compound & case & theory & shortest bond from adsorbate O to surface Al [Å] & largest O-O bond length change upon adsorption [Å] \\
\hline
O2 adsorbed on bare α-Al2O3(1-102) & coverage 0.82 per nm², intact & r2SCAN+rVV10 & 2.29 & 0.000 \\